Simulation summary

In the lab, RbOs2O6 (Fd-3m) shows a = 10.114 Å (β-pyrochlore). DFT (PBEsol) predicts that RbOs2O6 in Fd-3m has an a-axis lattice constant of 10.15 Å, a mass density of 7.146 g cm⁻³ and an average nearest-neighbor distance of 2.049 Å.